{"compound": "orthorhombic GaIn2Fe13", "space_group": "Amm2", "method": "BEEF-vdW", "remark": "doubtful: it includes the strain energy of another functional's geometry", "energy relative to the composition-weighted average of Fe13Ga3 and Fe13In3 in their Amm2 forms [meV/atom]": 14.93}